Simulation summary

chalcopyrite magnesium silicon nitride (110) surface, 4.9 Å film / DFT-PBE / mean distance to the nearest neighbour 1.773 Å / distance between the film's outermost nuclei 3.639 Å / shortest distance between two atoms 1.646 Å
In2SeS (Cm, monoclinic), nanosheet, 2 layers / PBE+D3(BJ) / mean distance to the nearest neighbour 2.578 Å / height between the outermost atoms 13.67 Å / mean spacing of the layers 8.210 Å
C54 TiSi2 (Fddd), (100) surface, 4.8 Å film / DFT-PBEsol / mean distance to the nearest neighbour 2.448 Å / distance between the film's outermost nuclei 3.452 Å / shortest distance between two atoms 2.427 Å
CoNiSi (010) surface (Pnma, orthorhombic), 7.3 Å film / DFT-PBEsol / mean distance to the nearest neighbour 2.266 Å / distance between the film's outermost nuclei 5.592 Å / shortest distance between two atoms 2.232 Å
NiCuAl3 (11-20) surface (P-3m1, trigonal), 6.1 Å film / DFT-r2SCAN / mean distance to the nearest neighbour 2.410 Å / distance between the film's outermost nuclei 4.372 Å / shortest distance between two atoms 2.356 Å
Hf2ZrSe6 (C2/m, monoclinic), nanosheet, 2 layers / PBE+D3(BJ) / mean distance to the nearest neighbour 2.672 Å / height between the outermost atoms 9.273 Å / mean spacing of the layers 6.088 Å
BiCuSeO (100) surface (P4/nmm, tetragonal), 4.0 Å film / DFT-PBE / mean distance to the nearest neighbour 2.248 Å / distance between the film's outermost nuclei 2.181 Å / shortest distance between two atoms 2.124 Å
MoSiC2 (11-20) surface (P3m1, trigonal), 7.8 Å film / DFT-PBE / mean distance to the nearest neighbour 1.897 Å / distance between the film's outermost nuclei 6.482 Å / shortest distance between two atoms 1.812 Å
nickel germanide (NiGe), thin film exposing the (001) face, about 9 Å thick, with Si for the outermost Ge / DFT-PBE / mean distance to the nearest neighbour 2.317 Å / height between the outermost atoms 6.890 Å / distance from a replaced site to the nearest atom of the rest of the film 2.237 Å
MoSeTe (P63mc, hexagonal), nanosheet, 2 layers / rev-vdW-DF2 / mean distance to the nearest neighbour 2.610 Å / height between the outermost atoms 10.27 Å / mean spacing of the layers 6.771 Å
Ti2AlC MAX phase (11-20) surface, 4.6 Å film / DFT-PBE / mean distance to the nearest neighbour 2.218 Å / distance between the film's outermost nuclei 2.936 Å / shortest distance between two atoms 2.015 Å
As2CrO6 (P-31m, trigonal) / DFT-PBEsol (remark: doubtful) / mean distance to the nearest neighbour 1.899 Å / lattice constant a 4.858 Å / lattice constant c 4.470 Å / mean distance from As to its 6 nearest neighbours 1.873 Å
PbSiGe2 (010) surface (Cm, monoclinic), 6.3 Å film / DFT-PBE / mean distance to the nearest neighbour 2.544 Å / distance between the film's outermost nuclei 5.052 Å / shortest distance between two atoms 2.333 Å
CuCrS2 (R3m), (11-20) surface, 6.9 Å film / DFT-PBEsol / mean distance to the nearest neighbour 2.227 Å / distance between the film's outermost nuclei 5.541 Å / shortest distance between two atoms 2.163 Å
roquesite (copper indium sulfide), (110) facet, 9.9 Å film / DFT-PBE / mean distance to the nearest neighbour 2.331 Å / distance between the film's outermost nuclei 8.328 Å / shortest distance between two atoms 2.222 Å
BaAg2S2 (11-20) surface (P-3m1, trigonal), 4.4 Å film / DFT-PBE / mean distance to the nearest neighbour 2.593 Å / distance between the film's outermost nuclei 2.224 Å / shortest distance between two atoms 2.475 Å
strontium subnitride (Sr2N) (R-3m, rhombohedral), (11-20) facet, 3.8 Å film / DFT-PBEsol / mean distance to the nearest neighbour 2.344 Å / distance between the film's outermost nuclei 2.107 Å / shortest distance between two atoms 2.344 Å
WMoS2Se2 (Cm), sheet, 3 layers / r2SCAN+D3(BJ) / mean distance to the nearest neighbour 2.443 Å / height between the outermost atoms 15.89 Å / mean spacing of the layers 6.337 Å
SrAg2Si2 (100) surface (I4/mmm, tetragonal), 6.6 Å film / DFT-PBE / mean distance to the nearest neighbour 2.615 Å / distance between the film's outermost nuclei 4.654 Å / shortest distance between two atoms 2.294 Å
antimony (Sb), thin film exposing the (11-20) face, about 11 Å thick, with Bi for the outermost Sb / DFT-PBEsol / mean distance to the nearest neighbour 2.913 Å / height between the outermost atoms 8.531 Å / distance from a replaced site to the nearest atom of the rest of the film 3.024 Å
WMoGe2Si2 (110) surface (C2/m, monoclinic), 9.1 Å film / DFT-PBE / mean distance to the nearest neighbour 2.593 Å / distance between the film's outermost nuclei 8.131 Å / shortest distance between two atoms 2.535 Å
Li2MnO2 (0001) surface (P-3m1, trigonal), 10.5 Å film / DFT-PBEsol / mean distance to the nearest neighbour 1.993 Å / distance between the film's outermost nuclei 9.049 Å / shortest distance between two atoms 1.933 Å
RuCoNiGe6 (11-20) surface (P3m1, trigonal), 4.1 Å film / DFT-PBE / mean distance to the nearest neighbour 2.410 Å / distance between the film's outermost nuclei 2.058 Å / shortest distance between two atoms 2.360 Å
α-gallium(III) oxide (0001) surface (R-3c, rhombohedral), 11.2 Å film / DFT-PBEsol / mean distance to the nearest neighbour 1.888 Å / distance between the film's outermost nuclei 9.144 Å / shortest distance between two atoms 1.780 Å